DFT results

rubidium germanium tribromide (Pna21)
functional: r²SCAN+rVV10
bulk modulus: 14 GPa

Sr2MgPt4Ga3 (P-4m2)
functional: DFT (r2SCAN)
bulk modulus: 97 GPa

La4AsS3 (I4/mmm)
functional: r²SCAN+rVV10
bulk modulus: 83 GPa

Y4HfZn5 (P4/mmm)
functional: DFT (r2SCAN)
bulk modulus: 74 GPa

Hf3Ti4TaN8 (R-3m)
functional: DFT (r2SCAN)
bulk modulus: 285 GPa

RhF4 (P21/c)
functional: r²SCAN+rVV10
bulk modulus: 38 GPa

Ca5Si4 (C2/m)
functional: DFT (r2SCAN)
bulk modulus: 48 GPa

VMnNi2 (I4/mmm)
functional: DFT (r2SCAN)
bulk modulus: 170 GPa